We ran r2SCAN meta-GGA on the (110) surface of HfPd2 (space group I4/mmm) (remark: on (110), O next to Hf, H to Hf and Pd) and found that its energy barrier for H2O dissociation from the molecularly adsorbed state (r²SCAN) is 0.26 eV, its r2SCAN TS energy for H2O dissociation relative to the gas-phase molecule and clean surface is -0.78 eV and its r2SCAN energy of H2O fragments coadsorbed on neighboring sites is -2.21 eV.

We ran r2SCAN meta-GGA on a (10-10)-oriented surface of Ru2B3 (space group P63/mmc, No. 194) (remark: on (10−10), O next to B, H to B and Ru) and found that its energy barrier for H2O dissociation from the molecularly adsorbed state (r²SCAN) is 0.46 eV and its r2SCAN TS energy for H2O dissociation relative to the gas-phase molecule and clean surface is -0.259 eV.

When a (001)-oriented surface of Ta3In (space group P4/mmm, No. 123) is calculated with r2SCAN meta-GGA (remark: on the Ta side of (001), next to Ta), the energy barrier for H2O dissociation from the molecularly adsorbed state (r²SCAN) is 0.28 eV, the r2SCAN energy of H2O fragments coadsorbed on neighboring sites is -2.34 eV and the r2SCAN TS energy for H2O dissociation relative to the gas-phase molecule and clean surface is -0.512 eV.

When a (212)-oriented surface of Hf7N8 (space group P-1, No. 2) is calculated with r2SCAN meta-GGA (remark: on (212), O next to Hf, H to Hf and N), the energy barrier for H2O dissociation from the molecularly adsorbed state (r²SCAN) is 0.10 eV and the r2SCAN TS energy for H2O dissociation relative to the gas-phase molecule and clean surface is -0.845 eV.

We ran r2SCAN meta-GGA on a (101)-oriented surface of CuGe2As3 (space group Cc, No. 9) (remark: on the second side of (101), O next to Ge, H to As) and found that its energy barrier for H2O dissociation from the molecularly adsorbed state (r²SCAN) is 0.51 eV, its r2SCAN TS energy for H2O dissociation relative to the gas-phase molecule and clean surface is -0.159 eV and its r2SCAN energy of H2O fragments coadsorbed on neighboring sites is -1.10 eV.

We ran r2SCAN meta-GGA on the (10-14) surface of HfTiC2 (space group R-3m) (remark: on (10−14), O next to Hf, H to C and Hf) and found that its energy barrier for H2O dissociation from the molecularly adsorbed state (r²SCAN) is 0.30 eV and its r2SCAN TS energy for H2O dissociation relative to the gas-phase molecule and clean surface is -0.461 eV.

When a (130)-oriented surface of Zr4GaN2 (space group Cmcm, No. 63) is calculated with r2SCAN meta-GGA (remark: on (130), next to Zr), the energy barrier for H2O dissociation from the molecularly adsorbed state (r²SCAN) is 0.19 eV, the r2SCAN energy of H2O fragments coadsorbed on neighboring sites is -2.91 eV and the r2SCAN TS energy for H2O dissociation relative to the gas-phase molecule and clean surface is -0.703 eV.

We ran r2SCAN meta-GGA on a (10-10)-oriented surface of Ti3C2P (space group P63/mmc, No. 194) (remark: on (10−10), O next to Ti, H to C and Ti) and found that its energy barrier for H2O dissociation from the molecularly adsorbed state (r²SCAN) is 0.55 eV and its r2SCAN TS energy for H2O dissociation relative to the gas-phase molecule and clean surface is -0.3 eV.

We ran r2SCAN meta-GGA on a (114)-oriented surface of Fe3Co4Si (space group I4/mmm, No. 139) (remark: on (114), O next to Fe, H to Co and Fe) and found that its energy barrier for H2O dissociation from the molecularly adsorbed state (r²SCAN) is 0.64 eV, its Ea(H2O(g) dissociative adsorption, r2SCAN) is 0.06 eV and its r2SCAN TS energy for H2O dissociation relative to the gas-phase molecule and clean surface is 0.065 eV.

We ran r2SCAN meta-GGA on a (001)-oriented surface of YCoGa5 (space group P4/mmm, No. 123) (remark: on the YGa side of (001), O next to Y, H to Ga and Y) and found that its energy barrier for H2O dissociation from the molecularly adsorbed state (r²SCAN) is 0.70 eV, its r2SCAN energy of H2O fragments coadsorbed on neighboring sites is -1.04 eV and its r2SCAN TS energy for H2O dissociation relative to the gas-phase molecule and clean surface is -0.134 eV.

When the (112) surface of Ti2Ni3Rh3 (space group Pmmm) is calculated with r2SCAN meta-GGA (remark: on (112), O next to Ti, H to Rh and Ti), the energy barrier for H2O dissociation from the molecularly adsorbed state (r²SCAN) is 0.34 eV and the r2SCAN TS energy for H2O dissociation relative to the gas-phase molecule and clean surface is -0.497 eV.

When a (111)-oriented surface of CaIn2Bi (space group P4/mmm, No. 123) is calculated with r2SCAN meta-GGA (remark: on (111), O next to Ca, H to Ca and In), the energy barrier for H2O dissociation from the molecularly adsorbed state (r²SCAN) is 1.12 eV, the Ea(H2O(g) dissociative adsorption, r2SCAN) is 0.35 eV and the r2SCAN TS energy for H2O dissociation relative to the gas-phase molecule and clean surface is 0.355 eV.

When a (100)-oriented surface of LiRu2B2 (space group P4/mbm, No. 127) is calculated with r2SCAN meta-GGA (remark: on (100), O next to Li and Ru, H to Ru), the energy barrier for H2O dissociation from the molecularly adsorbed state (r²SCAN) is 0.76 eV, the r2SCAN energy of H2O fragments coadsorbed on neighboring sites is -1.24 eV and the r2SCAN TS energy for H2O dissociation relative to the gas-phase molecule and clean surface is -0.096 eV.

We ran r2SCAN meta-GGA on the (001) surface of Nb2Se (space group C2/m) (remark: on (001), next to Nb) and found that its energy barrier for H2O dissociation from the molecularly adsorbed state (r²SCAN) is 1.13 eV, its Ea(H2O(g) dissociative adsorption, r2SCAN) is 0.49 eV, its r2SCAN energy of H2O fragments coadsorbed on neighboring sites is -0.68 eV and its r2SCAN TS energy for H2O dissociation relative to the gas-phase molecule and clean surface is 0.493 eV.

When the (001) surface of Mg2RhIn5 (space group Cmcm) is calculated with r2SCAN meta-GGA (remark: on (001), O next to Mg, H to In and Mg), the energy barrier for H2O dissociation from the molecularly adsorbed state (r²SCAN) is 1.21 eV, the Ea(H2O(g) dissociative adsorption, r2SCAN) is 0.96 eV and the r2SCAN TS energy for H2O dissociation relative to the gas-phase molecule and clean surface is 0.956 eV.

When a (110)-oriented surface of NiPdSi2 (space group Pmc21, No. 26) is calculated with r2SCAN meta-GGA (remark: on (110), nearest to Si), the energy barrier for H2O dissociation from the molecularly adsorbed state (r²SCAN) is 0.33 eV, the r2SCAN energy of H2O fragments coadsorbed on neighboring sites is -2.14 eV and the r2SCAN TS energy for H2O dissociation relative to the gas-phase molecule and clean surface is -0.156 eV.